r2SCAN predicts that Ti2Si3O10 in Fdd2, No. 43 has a calculated energy gap of 3.9 eV.
r2SCAN predicts that LuMg3 in Fm-3m, No. 225 has a volume of 24 A^3/atom.
r2SCAN gives YMnFeO4 in P2_1/m, No. 11 a ΔH_f of -2.5 eV/atom.
r2SCAN gives Li2Hg3Cd6S9 in P1 a calculated energy gap of 1.3 eV.
r2SCAN gives Zr5PdSb3 in P6_3/mcm, No. 193 a volume of 21 A^3/atom.
r²SCAN+U gives Rb2InCrCl6 in Fm-3m, No. 225 a maximum magnetic moment on an individual atom of 2.93 μB, a μ_0M of 0.00 T and an energetic preference for ferromagnetism over the lowest-lying alternative ordering of -29 meV per magnetic atom.
r2SCAN predicts that Ru2HfGe in Fm-3m, No. 225 has a ΔH_f of -0.7 eV/atom.
r2SCAN gives KGeOsO5 in C2/c a cohesive energy of the solid of 4.91 eV/atom.